Crystal, Symmetry, Case, Method, Result, experimental value
tetragonal CoPt₂Cu intermetallic, "P4/mmm, No. 123", -, r²SCAN, rigidity modulus 80 GPa; Young's modulus 214 GPa, -
cubic Ca1 F6 Si1, "Pn3̄, No. 201", -, r²SCAN, rigidity modulus 19 GPa; Young's modulus 41 GPa, -
orthorhombic W₃Ni₄Pt₂ intermetallic, "Immm, No. 71", -, r²SCAN, rigidity modulus 117 GPa; Young's modulus 309 GPa, -
α-PbO2-type GeO₂, "Pbcn, No. 60", -, GGA-PBEsol, area-weighted mean surface energy from the Wulff construction 1.29 J/m^2; Wulff area ratio A_{hkl}/A_total for the dominant form 32 %; flatness of the equilibrium crystal shape 1.13; Wulff shape elongation 1.04; sphericity of the Wulff shape 0.95; nanoparticle formation energy (size 5 nm) -1.618 eV/atom, -
monoclinic Ti₃Al₇ intermetallic, "C2/m, No. 12", (111̄) face, GGA-PBEsol, surface energy σ 1.43 J/m^2, -
tetragonal cesium gallium aluminum telluride (Cs₂GaAlTe₄), "I4̄2m, No. 121", -, r²SCAN+rVV10, rigidity modulus 13 GPa; Young's modulus 31 GPa, -
triclinic La12 Na1 O24 Sn2 V1, "P1, No. 1", -, HSE, calculated band gap including spin-orbit coupling 3.19 eV, -
Lu2NiAl, Fm-3m, (311) surface, r²SCAN, surface energy σ 1.34 J/m^2, -
orthorhombic cesium platinum germanide (CsPt₂Ge₂), "Fmmm, No. 69", -, r²SCAN, net magnetic moment μ 0.00 μB/atom, -
Li2PbTeO6, P312, -, r²SCAN+rVV10, volume per atom 10.2 Å³/atom, -
orthorhombic Sr₂Cu₂Al intermetallic, "Immm, No. 71", -, r²SCAN, net magnetic moment μ 0.00 μB/atom, -
orthorhombic barium niobium oxide (Ba₂Nb₂O₇), "Cmc2₁, No. 36", -, r²SCAN+rVV10, volume per atom 14.6 Å³/atom, -
hexagonal Sc₂Co₃Ga intermetallic, "P6₃/mmc, No. 194", -, GGA-PBEsol, E_f -0.48 eV/atom, -
rhombohedral B2 Ga1 Ir1 O6, "R3̄, No. 148", -, r²SCAN, E_f -1.96 eV/atom, -
cubic calcium molybdenum oxide (CaMoO₄), "Ia3̄d, No. 230", -, r²SCAN+U, density 3.73 g/cm^3; decomposition energy (negative if stable) 148 meV/atom, "CaMoO4 (powellite, I41/a): density 4.34 g/cm³ (natural mineral, typical average)"
AlSnTaO6, P42nm, -, HSE, calculated E_gap 3.95 eV, -
Ba2Cu2O3, C2/m, -, r²SCAN, volume per atom 21.1 Å³/atom, -
Ag8MnGa7O8S8, P1, -, r²SCANh, maximum local magnetic moment 3.39 μB; magnetization 0.08 T, -
tetragonal iron gallium germanide (FeGa₂Ge), "P4₂nm, No. 102", -, r²SCAN+rVV10, calculated E_gap 0.17 eV, -
tetragonal rubidium gallium fluoride (RbGa₃F₈), "P4/nmm, No. 129", -, r²SCAN+rVV10, density 4.42 g/cm^3; decomposition energy (negative if stable) 44 meV/atom; cohesive energy E_c 4.22 eV/atom, -
orthorhombic Pd₃PtInAl intermetallic, "Pmn2₁, No. 31", -, r²SCAN+rVV10, density 11.81 g/cm^3; decomposition energy (negative if stable) 45 meV/atom; cohesive energy E_c 5.00 eV/atom; total density of states (TDOS) at E_F 0.40 per eV per atom, -
Fe5Sn2B, I4/mcm, -, r²SCAN, E_f 0.18 eV/atom, -
orthorhombic barium neodymium aluminum oxide (BaNdAlO₄), "P2₁2₁2₁, No. 19", -, r²SCAN, rigidity modulus 63 GPa; Young's modulus 160 GPa, -
MoTeO6, Pc, -, r²SCAN+U, rigidity modulus 86 GPa; Young's modulus 190 GPa, -